Computed values

orthorhombic ScTaO4 (Pnc2, orthorhombic) by PBEsol => lattice constant a 5.125 Å, lattice constant b 4.772 Å, lattice constant c 5.665 Å